Calculations on Ca3Ag8BeV16O48 in P1 with r²SCANh yield a cell volume per atom of 14.1 Å³/atom.
Calculations on CuMg28MnO32 in P4/mmm with r²SCAN+U yield a cell volume per atom of 9.5 Å³/atom.
With r²SCAN, we obtain for BeInGeN3 in Cc a cell volume per atom of 11.0 Å³/atom.
With r²SCAN, we obtain for PdCu4AuSb in I4/mmm a cell volume per atom of 14.7 Å³/atom.
With r²SCAN+rVV10, we obtain for MoIn16Al15Sb31Te in Cm a cell volume per atom of 31.9 Å³/atom.
With r²SCAN, we obtain for Mn2AsTe in P-6m2 a cell volume per atom of 20.9 Å³/atom.
With r²SCAN, we obtain for WTeSe in Pnnm a cell volume per atom of 24.5 Å³/atom.
Calculations on GeSi2N4 in I-42d with r²SCAN yield a cell volume per atom of 10.1 Å³/atom.
With r²SCAN, we obtain for Mn2Fe7Si3 in P21/m a cell volume per atom of 11.7 Å³/atom.
With r²SCAN+rVV10, we obtain for CsRbCd2Cl6 in Pmn21 a cell volume per atom of 27.9 Å³/atom.
Calculations on Mg5Rh4Hg2 in I4/mmm with r²SCAN yield a cell volume per atom of 16.3 Å³/atom.
Calculations on Pt2Nb11N10 in R3m with r²SCAN yield a cell volume per atom of 11.6 Å³/atom.